Computed values

Within GGA-PBEsol, Hg<sub>4</sub>SnSe<sub>5</sub> (space group R-3m, #166) is found to have a formation energy of -0.20 eV/atom.
Within SevenNet-0 (machine-learned potential), Li<sub>3</sub>AgAl<sub>4</sub>O<sub>8</sub> (space group R-3m, #166) is found to have a formation energy of -2.40 eV/atom.
TaW<sub>3</sub>Se<sub>6</sub>Te<sub>2</sub> (space group P-6m2, #187) was studied in rev-vdW-DF2, where its formation energy equals -0.45 eV/atom.
ScHf<sub>3</sub>C<sub>2</sub>S<sub>2</sub> (space group P3m1, #156) was studied in RPA@r²SCAN, where its formation energy equals -1.51 eV/atom.